compound; space group; system; functional; result
RbKAu4; F-43m; -; r2SCAN; "width of the photon-energy interval showing hyperbolic behaviour 0.00 eV; C* value in CIELAB colour space 22; lightness L* 74; CIE a* 17; CIELAB b* 14; minimum ħω_p over polarizations 4.83 eV"
Sr2CaGa8(103) slab; Immm; -; r2SCAN; work function Φ 3.1 eV
Ta2GeSiAs2; P-4m2; -; r2SCAN; "density 10.28 g cm⁻³; energy relative to competing phases 24 meV/atom; cohesive energy 5.49 eV/atom; D(EF) 0.27 per eV per atom"
VReS4(001) slab; Pbcm; -; r²SCAN+rVV10; γ_surf 0.2 J/m^2
SiO(SeO3); Pnma; -; r²SCAN+rVV10; E_f -1.8 eV/atom
SiO2; Pna21; -; r2SCAN; "hydrostatic piezoelectric coefficient dh 2.2 pC/N; lowest principal piezoelectric d coefficient (E ∥ polar axis) -1.6 pC/N; largest shear component of the piezoelectric tensor dij 3.9 pC/N; max. thickness-shear k² 2.0 %"
LiCuS2; Pnnm; element: Cu; harmonic phonons in HSE06 (as a correction to r²SCAN's); "lowest zone-center optical phonon frequency (HSE06, imaginary shown as negative) 65 cm⁻¹; maximum HSE06 phonon frequency at Γ (no NAC) 396 cm⁻¹; phonon ω_min over cell-doubling q (HSE06, < 0 if imaginary) 47 cm⁻¹; wavenumber of the largest imaginary mode at the HSE06 level (written as negative, 0 if absent) 0 cm⁻¹; maximum phonon frequency (HSE06) 401 cm⁻¹; average phonon frequency (HSE06) 221 cm⁻¹"
BeInAsTe; R3m; -; r²SCAN+rVV10; magnetization M 0.0 μ_B/atom